{"formula": "Si dangling bond with two Si and one O back bonds near the Si(001)/HfO2 interface", "case": "0.4 Å into the Si from interface 1, the upper (001) face of Si against HfO2, total charge 0, reaction: Si-H + H′2 → Si-H′ + HH′", "xc": "r2SCAN+rVV10", "remark": "one path at one site in one model; the same calculation in HSE06 missed its lab check", "ΔE‡ (forward) [eV]": 2.05}
{"formula": "a Si dangling bond (backed by three O) near the interface of SiO2 on Si(001) (model 3)", "case": "3.6 Å into the amorphous SiO2 from interface 2, total charge 0, reaction: Si-H + HCl → Si-Cl + H2", "xc": "HSE", "remark": "one path at one site in one model; not checked against measurements", "ΔE‡ (forward) [eV]": 1.67, "back-reaction barrier, Eb,rev [eV]": 2.06, "reaction energy, ΔE [eV]": -0.39}